Computed values

Task: estimate the r2SCAN+rVV10 on rev-vdW-DF2 geometries result for an ordered monolayer of the thiol C6H5F9S (R-SH → RS* + H*, R = 1H,1H,2H,2H-perfluorohexyl, H* on a surface anion) on bare monoclinic HfO2(-111) substrate (3.44 × 10¹⁴ molecules/cm², 3 per cell) (remark: this kind of calculation missed its lab check; such changes were mostly too negative; protons moved, so the layer isn't quite the equation's product).
Answer: work function shift ΔΦ on coating (vacuum-level step, excluding band bending) 0.19 eV